DFT results

* NaBaTeF [P4/nmm, No. 129]: HSE06 hybrid DFT calculated band gap 3.5 eV
* PaAsTe [P4/nmm, No. 129]: PBEsol+SOC density of states within about 0.2 eV of the Fermi energy 1.677 states/eV per atom
* Cd3Al2P4 [C2/c, No. 15]: r2SCAN meta-GGA electron effective mass m* 0.34 m0
* Sc4C2SbAs [P-6m2], -1% biaxial strain in the (11-20) plane: PET-MAD-S 1.6 (machine-learned potential) atomic volume 17 A^3/atom
* MnTiF6 [P-1, No. 2], -3% (010) biaxial strain, out-of-plane dimension fixed: BLYP largest atomic spin magnetic moment 4.496 μ_B
* BaSrMg5Hg5 [Pmmm, No. 47]: r2SCAN meta-GGA density of states within about 0.4 eV of the Fermi energy 0.479 states/eV per atom
* L12 NbCo3 [Pm-3m], +1.6% uniaxial strain along [001]: N12 density of states within about 0.2 eV of the Fermi energy 1.020 states/eV per atom, mean carrier speed at the Fermi energy 2.551 10⁵ m/s, total energy per atom referenced to zero strain 2.073 meV atom⁻¹, axial stress under uniaxial loading (tensile positive) 4.114 GPa
* BeCAs2 [I-42d, No. 122]: PET-OMat-S (machine-learned potential) single-crystal elastic constant C44 39.57 GPa, Hill-averaged Poisson ratio 0.329, longitudinal sound velocity v_l (polycrystalline) 5.504 km s⁻¹, polycrystalline shear wave velocity 2.780 km s⁻¹, elastic-constant Debye temperature T_D 370.9 K
* MgCd2Hg2Te5 [C2/m, No. 12], at p = 8 GPa: r2SCAN meta-GGA longest Cd–X distance (X = first-shell neighbor) 2.943 Å, ΔV/V_0 -11.29 %
* Co5Pd4Ni [P3m1, No. 156]: MACE-MPA-0 (machine-learned potential) enthalpy of formation 0.1 eV/atom
* TiSn2VSe3S5 [Pm, No. 6]: PBEsol+DMFT largest persistent d-electron local moment in the paramagnet 1.195 μ_B, largest instantaneous d-electron local moment 1.999 μ_B, quasiparticle mass renormalization 1.992
* Ge3Sn3Se5Te [C2/m, No. 12]: GGA-PBEsol enthalpy of formation -0.3 eV/atom